Computed values

cyclo[C(C)CCC(C)CHCH](ads) on Ru(10-15) | rev-vdW-DF2 | q<sub>ads</sub> (Bader) -1.88 e | ΔΦ upon adsorption (1 adsorbate per 1.35 nm²) -0.26 eV | top harmonic vibrational frequency of the adsorbed species 3050 cm-1
Cu(C<sub>2</sub>H<sub>4</sub>) on Al-terminated θ-CuAl<sub>2</sub>(001) | rev-vdW-DF2 (remark: some starts fell apart, so it may be short-lived) | q<sub>ads</sub> (Bader) -0.67 e | ΔΦ upon adsorption (1 adsorbate per 1.46 nm²) -0.21 eV | top harmonic vibrational frequency of the adsorbed species 3139 cm-1
Si<sub>2</sub>H<sub>6</sub> on an otherwise clean W(110) surface, undissociated, 0.88 molecules/nm² | r2SCAN+rVV10 (remark: partly dissociated, with a bond stretched by over 18%; at best metastable, as a reacted form is lower in r2SCAN+rVV10; some Bader basins are ill defined) | adsorbate net charge from Bader analysis -1.12 e
atomic O adsorbed on Mo(110) precovered with 2.7 CH2CHCH2 per nm², 1.12 nm² cell | rev-vdW-DF2 | q<sub>ads</sub> (Bader) -1.10 e | adsorption-induced work function change 0.02 eV | top harmonic vibrational frequency of the adsorbed species 484 cm-1